Computed values

Within r²SCAN, interstitial Cu at the threading screw (c-type) dislocation in ZnO (P63mc) (Burgers vector [0001], line along [0001], lowest core structure found, one defect per 10.4 Å of line) is found to have a Cu nearest-neighbour distance at the dislocation core (q = +1) of 1.86 Å, a Löwdin charge on Cu at the dislocation core in charge state +1 of 0.71 e, a distance from the dislocation core center to the most stable site, q = +1 of 0.6 Å and an excess Voronoi volume, in the undecorated dislocation core, of the lowest-energy site for defect charge +1 of 4.9 %.
Cu substituting for Ge at the Lomer dislocation in germanium (No. 227) (Burgers vector 1/2⟨110⟩, line along ⟨110⟩, glide plane (001), core structure: 5/7 ring, one defect per 16.1 Å of line) was studied in r²SCAN (remark: the crystal between the cell's cores is strongly sheared), where its Cu nearest-neighbour distance at the dislocation core (q = -1) equals 2.34 Å, its Löwdin charge on Cu at the dislocation core in charge state -1 equals 0.77 e, its distance from the dislocation core center to the most stable site, q = -1 equals 8.9 Å and its excess Voronoi volume, in the undecorated dislocation core, of the lowest-energy site for defect charge -1 equals 2.0 %.